DFT (r2SCAN) predicts that Na2BaMg(PO4)2 (P-3m1) has a field gradient Vzz (P) of -1.81 ×10²¹ V/m² and a field gradient's asymmetry (P) of 0.00.

r2SCAN+rVV10 predicts that PbO (Cmcm) has an electrons per atom (filled shells, Pb 6s) of 1.7, a band centre from the valence band top (filled shells, Pb 6s) of -6.25 eV, an electrons per atom (filled shells, Pb 6p) of 1.2, a band centre from the valence band top (filled shells, Pb 6p) of -2.93 eV, an electrons per atom (filled shells, O 2p) of 4.9 and a band centre from the valence band top (filled shells, O 2p) of -2.50 eV.

DFT (r2SCAN) predicts that RaRu2O6 (P-31m) has a calculated least direct gap of 0.97 eV and a calculated band gap with spin-orbit coupling of 0.88 eV.

r2SCAN+U+rVV10 predicts that NiAl2Cl8 (C2/c) has a distance to the next valence band of its spin of 0.00 eV.

r2SCAN+rVV10 predicts that YPTeS3 (P-1) has a formation energy of -1.04 eV per atom.

r2SCAN shifted to the HSE06 gap predicts that GaSbO3 (Pcca) has a calculated onset above band gap of 0.68 eV, an onset of direct absorption at 10 per μm of 4.37 eV, a direct absorption at 589 nm of 0.00 per μm and an efficiency of an ideal solar cell 0.5 μm thick by direct absorption of 1.6 %.

DFT (r2SCAN) gives Mg2CoGa3 (P63/mmc) a formation energy of -0.16 eV per atom.

DFT (r2SCAN) gives CsNiPu2S4 (Cmcm) a states at the Fermi level of 0.34 per eV per atom.